Ta2CrB2 in P4/mbm, (310) surface, no spin | GGA-PBEsol | surface formation energy 4.03 J/m2
A15 Mo$_3$Ir, (110) face | DFT-LDA | surface formation energy 3.35 J/m2
SbAsS3 in Pnma, (100) surface | r2SCAN+rVV10 | surface formation energy 0.23 J/m2
Y$_3$C$_2$ in No. 12, (10$\bar{1}$) face | r²SCAN | surface formation energy 0.99 J/m2
Na$_2$ZnSi$_2$O$_6$ in No. 43, (011) face | r²SCAN | surface formation energy 1.22 J/m2
ZnFeO(PO$_4$) in No. 9, (20$\bar{1}$) face | r2SCAN+U (remark: may be polar) | surface formation energy 1.04 J/m2
Si$_2$Se in No. 74, (001) face | r²SCAN | surface formation energy 0.02 J/m2
Cs$_3$SiF$_7$ in No. 127, (210) face | r²SCAN | surface formation energy 0.24 J/m2
ZnAs2 in P21/c, (010) surface | r2SCAN+rVV10 | surface formation energy 0.75 J/m2
SrBr$_2$ in No. 62, (301) face | r²SCAN | surface formation energy 0.17 J/m2
LiNbO3-type MgSnO$_3$, (11$\bar{2}$0) face | r²SCAN | surface formation energy 1.78 J/m2
BiO$_2$ in No. 15, (110) face | r2SCAN+rVV10 (remark: may be polar) | surface formation energy 1.28 J/m2